monoclinic HfO2 (space group P21/c), F on O's site next to Sn on Hf's site, charge 0, spin 1/2, on the O site with 3 Hf at a mean 2.08 Å, about C1 symmetry, nucleus: Hf with 7 O at 2.01 to 2.29 Å, 3.84 Å from the atom with the most spin by DD-PBE0 on HSE06 geometries (remark: this charge is never the stable one; the isotropic part lacks core polarization) → isotropic ¹⁷⁷Hf hyperfine coupling a 7.47 MHz, axial ¹⁷⁷Hf hyperfine coupling b (A∥ = a + 2b) 0.55 MHz